DFT results

Compound; Symmetry; Case; Theory; Remark; Result
Ca6Sn2O; Fm-3m; neutral Sn vacancy, 36-atom cell; GGA-PBEsol; doubtful: the moment doesn't fit the electron count, so bands are partly filled on this k-mesh; "total magnetization of the cell 1.5 μB; largest single-site spin moment (m_max) 0.022 μB"
2H-SnS2; P-3m1; Li_Sn, doped with 16.7% lithium; DFT-LDA; doubtful: the moment doesn't fit the electron count, so bands are partly filled on this k-mesh; "total magnetization of the cell 2.564 μB; largest single-site spin moment (m_max) 0.220 μB"
monoclinic Ba2CaUO6; P21/c; neutral V_U, 40 atoms/cell; PBEsol+U+D3(BJ)-ATM; -; "total magnetization of the cell 6 μB; largest single-site spin moment (m_max) 0.936 μB"
CsClF2; R-3m; neutral F vacancy, 32-atom cell; r2SCAN meta-GGA; -; "total magnetization of the cell 1 μB; largest single-site spin moment (m_max) 0.468 μB"
triclinic AgH2SO5; P-1; neutral V_Ag (site 2 of 2), 36 atoms/cell; GGA-PBEsol; -; "total magnetization of the cell 1 μB; largest single-site spin moment (m_max) 0.400 μB"
α-SrGeP2O8; -; neutral H_i, 48 atoms/cell; vdW-DF; -; "total magnetization of the cell 1 μB; largest single-site spin moment (m_max) 0.401 μB"
trigonal Mg3Nb6O11; P-3m1; Zr_Nb, 1 in every 12 substituted; r2SCAN+D3(BJ); -; "total magnetization of the cell 1 μB; largest single-site spin moment (m_max) 0.094 μB"
rhombohedral ordered In0.25Al0.75P0.25As0.75; R3m; Ti_In, 1 in every 4 substituted; GGA-PBEsol; -; "total magnetization of the cell 1 μB; largest single-site spin moment (m_max) 0.678 μB"
Sr2CaSbBr3; P4/mmm; neutral Ca vacancy, 28-atom cell; DD-RSH-CAM; doubtful; total magnetization of the cell 2 μB
biphosphammite (H6PNO4); -; Si_N, 1 in every 4 substituted; PBEsol+D3(BJ); -; "total magnetization of the cell 1 μB; largest single-site spin moment (m_max) 0.231 μB"
In2GaAl3P6; Pm; neutral Al vacancy (site 1 of 3), 24-atom cell; r2SCAN+rVV10; doubtful: the moment doesn't fit the electron count, so bands are partly filled on this k-mesh; "total magnetization of the cell 0.778 μB; largest single-site spin moment (m_max) 0.400 μB"
monoclinic Sc2V2O7; C2/m; S_O (2-fold site), doped with 7.14% sulfur; PBEsol+U; -; "total magnetization of the cell 4 μB; largest single-site spin moment (m_max) 1.073 μB"